DFT results

Hf₂Al₂C₃ in C2/m, monoclinic by OFR2 => average volume per atom 12.5 A^3/atom
BaBi₂Sc₂O₇ in R32, rhombohedral by PBEsol => average volume per atom 20.0 A^3/atom
Si5Ge6C in P3m1, -1.5% uniaxial strain along [0001] by SOGGA => average volume per atom 19.4 A^3/atom
Ti₈V₃CrIr₄ in Pm-3m, cubic by PBEsol => magnetic moment 0.25 μB/atom
C₆H₈Br₄Hg₂N₂ in P-1, triclinic, cell parameters taken from C₆H₈Cl₄Hg₂N₂ by HSE06+D3(BJ) => bulk modulus 20 GPa
IrGa4Al in I4/mcm, -2.4% biaxial strain in the (001) plane by r2SCAN => unit cell dimension a 6.282 Å, lattice parameter c 9.787 Å, calculated density 8.566 g/cm³, mean nearest-neighbour (NN) spacing 2.568 Å, distance from iridium to the closest atom in its first coordination shell 2.447 Å, d_max from Ir to its first coordination shell 2.628 Å
Y₃Sc₃RhPbSi in P-6, hexagonal, -3.6% equibiaxial strain in (0001), other strain components zero by r2SCAN => mean nearest-neighbour (NN) spacing 2.867 Å, distance from scandium to the closest atom in its first coordination shell 2.745 Å, d_max from Sc to its first coordination shell 3.495 Å
Na2MnF6 in P-31m, spins alternating (0001) planes by HSE06 => average volume per atom 12.6 A^3/atom
Cu₄AgAl₅ in P4/mmm, tetragonal by HSEsol (remark: doubtful: it relaxed to a cell whose proportions differ from the given one's by over 8%) => computed Eg 0.00 eV
CaSrPBr in R3m, rhombohedral by PBEsol (remark: without LO-TO splitting) => highest Γ-point phonon frequency 252 cm^-1
Hf2ZrSiC4 in P3m1, P3m1 order with 10% unlike pairs by PBEsol => E_f -0.16 eV atom⁻¹
Mo2IrPt5 in Amm2, -2% biaxial strain in the (001) plane by r2SCAN => d_max from Mo to its first coordination shell 2.807 Å, strain perpendicular to the (001) plane 1.914 %